Computed values

Al3Hf on amorphous Al2O3
functional: r2SCAN with HSE06 band edges
remark: a learned potential made the glass; doubtful
p-type SBH: 4.73 eV

crystalline MgMo gate on a-Al₂O₃, interfacial oxygen 2 nm⁻²
functional: r2SCAN with HSE06 band edges
remark: a learned potential made the glass; doubtful
p-type SBH: 4.744 eV

a-Dy₀.₇Hf₀.₃O₁.₆₅–GaN interface
functional: r2SCAN with hybrid band edges
remark: a learned potential made the glass; 4f levels left out
valence band discontinuity (barrier for holes from GaN into Dy₀.₇Hf₀.₃O₁.₆₅): 1.27 eV

largely disordered Ti₃Ni gate on a-HfSiO₄, interfacial oxygen 4.5 nm⁻²
functional: r2SCAN with HSE06 band edges
remark: a learned potential made the glass; doubtful
p-type SBH: 4.913 eV

a-Hf₀.₆Sc₀.₄O₁.₃₁N₀.₃₃–GaN interface
functional: r2SCAN with hybrid band edges
remark: a learned potential made the glass
valence band discontinuity (barrier for holes from GaN into Hf₀.₆Sc₀.₄O₁.₃₁N₀.₃₃): 0.113 eV

crystalline Ni₃Ti gate on a-ZrO₂, interfacial oxygen 7 nm⁻²
functional: r2SCAN with HSE06 band edges
remark: a learned potential made the glass; doubtful
p-type SBH: 3.596 eV

NbZr gate on a-ZrO₂
functional: r2SCAN with HSE06 band edges
remark: a learned potential made the glass; doubtful
p-type SBH: 4.143 eV

largely disordered Ta₃Ca gate on a-HfO₂, interfacial oxygen 4.5 nm⁻²
functional: r2SCAN with HSE06 band edges
remark: a learned potential made the glass; doubtful
p-type SBH: 4.479 eV

crystalline Ru3Pt on amorphous ZrO2
functional: r2SCAN with HSE06 band edges
remark: a learned potential made the glass; doubtful
p-type SBH: 3.175 eV

Cr₃W gate on a-HfO₂
functional: r2SCAN with HSE06 band edges
remark: a learned potential made the glass; doubtful
p-type SBH: 3.966 eV

fcc Al(110)/orthorhombic TlI(001) interface
functional: r2SCAN+rVV10 with HSE06 band edges
remark: this method failed a lab check: a barrier's change between two metals on one substrate
p-type SBH: 1.66 eV

crystalline OsTi on amorphous Al2O3
functional: r2SCAN with HSE06 band edges
remark: a learned potential made the glass; doubtful
p-type SBH: 4.162 eV

crystalline Mo₃TaN₄ gate on a-ZrO₂, interfacial oxygen 4.5 nm⁻²
functional: r2SCAN with HSE06 band edges
remark: a learned potential made the glass; doubtful
p-type SBH: 3.246 eV

amorphous Ge0.6Mg0.4O1.6 on 4H-SiC
functional: r2SCAN with hybrid band edges
remark: a learned potential made the glass
valence band discontinuity (barrier for holes from 4H-SiC into Ge₀.₆Mg₀.₄O₁.₆): 2.84 eV

a-Ta₀.₆Ti₀.₄O₁.₉₇N₀.₂₂–4H-SiC interface
functional: r2SCAN with hybrid band edges
remark: a learned potential made the glass
valence band discontinuity (barrier for holes from 4H-SiC into Ta₀.₆Ti₀.₄O₁.₉₇N₀.₂₂): 1.531 eV

a-Al₀.₆₄Ti₀.₃₆O₁.₆₈–GaN(0001) interface
functional: r2SCAN with hybrid band edges
remark: a learned potential made the glass; doubtful; this method failed its lab check
valence band discontinuity (barrier for holes from GaN into Al₀.₆₄Ti₀.₃₆O₁.₆₈): 0.77 eV

PdZr gate on a-SiO₂
functional: r2SCAN with HSE06 band edges
remark: a learned potential made the glass; doubtful
p-type SBH: 5.406 eV

a-Y₀.₆Al₀.₄O₁.₀₉N₀.₂₇–GaN interface
functional: r2SCAN with hybrid band edges
remark: a learned potential made the glass
valence band discontinuity (barrier for holes from GaN into Y₀.₆Al₀.₄O₁.₀₉N₀.₂₇): 0.235 eV

a-In₀.₇Ti₀.₃O₁.₂N₀.₃–4H-SiC interface
functional: r2SCAN with hybrid band edges
remark: a learned potential made the glass
valence band discontinuity (barrier for holes from 4H-SiC into In₀.₇Ti₀.₃O₁.₂N₀.₃): 1.303 eV

crystalline Ni₃Ta gate on a-HfSiO₄, interfacial oxygen 7 nm⁻²
functional: r2SCAN with HSE06 band edges
remark: a learned potential made the glass; doubtful
p-type SBH: 3.678 eV

NiPt gate on a-ZrO₂
functional: r2SCAN with HSE06 band edges
remark: a learned potential made the glass; doubtful
p-type SBH: 3.084 eV

amorphous PTaO5 on 4H-SiC
functional: r2SCAN with hybrid band edges
remark: a learned potential made the glass
valence band discontinuity (barrier for holes from 4H-SiC into PTaO₅): 1.796 eV

CdOs gate on a-HfO₂
functional: r2SCAN with HSE06 band edges
remark: a learned potential made the glass; doubtful
p-type SBH: 4.037 eV

crystalline HfZrC₂ gate on a-HfSiO₄, interfacial oxygen 4.5 nm⁻²
functional: r2SCAN with HSE06 band edges
remark: a learned potential made the glass; doubtful
p-type SBH: 4.946 eV